## sapphire (aluminum oxide), sodium dopant on an aluminum site, q = -2
r2SCAN meta-GGA results
Na self-force constant along the softest principal axis: 9.9 eV/Å²
Na self-force constant in the principal direction of intermediate stiffness: 15.4 eV/Å²
on-site IFC of Na (stiffest axis): 15.4 eV/Å²